First-principles data

YInSnBr6 (space group P312), neutral Br vacancy, 27-atom cell, from the pure elements / DFT (PBEsol) / defect formation energy: 3.21 eV
orthorhombic Y5AgZn2 (space group Fmmm, orthorhombic), neutral Zn on the Ag site (Zn(Ag)), 32-atom cell, from the pure elements / PET-OMat-S (machine-learned potential) / defect formation energy: -0.04 eV
trigonal Ba3Hf2MnO9 (space group P-3m1, trigonal), neutral missing O atom (v(O)) (next to 1 Hf and 1 Mn), 30-atom cell, from the pure elements / DFT (PBEsol) (remark: doubtful) / defect formation energy: 4.68 eV
Bi4Sb2SeTe8, neutral Se-on-Sb antisite in a sheet, 30-atom cell, from the pure elements / r²SCAN+D3(BJ)-ATM (remark: doubtful: it includes the strain energy of another functional's geometry) / defect formation energy: 1.23 eV